formula  symmetry  case  theory  remark  result
ferroelectric LiNbO3  R3c  Cd on Nb's site  r²SCAN with HSE06 band edges  a further charge may be stable  most positive thermodynamically stable charge state 3 e; q_min (lowest stable charge state) -3 e
gas-phase formation of RhBr(CO)2 and BBr2Cl from RhCl(CO)2 and BBr3 via ligand exchange  -  -  PBE0-D3(BJ)//ωB97X-D3(BJ)  not checked against measurements  ΔH_rxn at 298 K -29.4 kJ/mol